{"compound": "ZrNiZn5", "space_group": "#123", "method": "DFT-r2SCAN", "elastic constant C11 [GPa]": 193, "elastic constant C12 [GPa]": 33.9, "elastic constant C13 [GPa]": 94.0, "elastic constant C33 [GPa]": 157, "elastic constant C44 [GPa]": 75.2, "elastic constant C66 [GPa]": 42.7}
{"compound": "Sr2CaIn2As4", "space_group": "#12", "method": "r2SCAN+rVV10", "elastic constant C46 [GPa]": -1.6}
{"compound": "Na5MnZr2F15", "space_group": "#63", "method": "r2SCAN+U", "elastic constant C44 [GPa]": 34.4, "elastic constant C55 [GPa]": 18.8, "elastic constant C66 [GPa]": 19.9}
{"compound": "LiMoP2O7", "space_group": "P21", "method": "r2SCAN+U", "elastic constant C44 [GPa]": 59.9, "elastic constant C55 [GPa]": 36.7, "elastic constant C66 [GPa]": 67.4, "elastic constant C15 [GPa]": -24.8, "elastic constant C25 [GPa]": -27.0, "elastic constant C35 [GPa]": -21.7}
{"compound": "Fe3NiSi4", "space_group": "#146", "method": "DFT-r2SCAN", "elastic constant C15 [GPa]": -1.9}
{"compound": "ordered In0.75Ga0.25Bi", "space_group": "#215", "method": "r2SCAN+rVV10", "elastic constant C11 [GPa]": 32.0, "elastic constant C12 [GPa]": 19.0, "elastic constant C44 [GPa]": 9.0}
{"compound": "Y2IrB6", "space_group": "#55", "method": "DFT-r2SCAN", "elastic constant C11 [GPa]": 414, "elastic constant C12 [GPa]": 75.3, "elastic constant C13 [GPa]": 124, "elastic constant C22 [GPa]": 481, "elastic constant C23 [GPa]": 93.4, "elastic constant C33 [GPa]": 386}
{"compound": "Zn3Rh3O8", "space_group": "#166", "method": "DFT-r2SCAN", "elastic constant C11 [GPa]": 302, "elastic constant C12 [GPa]": 158, "elastic constant C13 [GPa]": 137, "elastic constant C33 [GPa]": 250, "elastic constant C44 [GPa]": 49.8, "elastic constant C14 [GPa]": 7.7}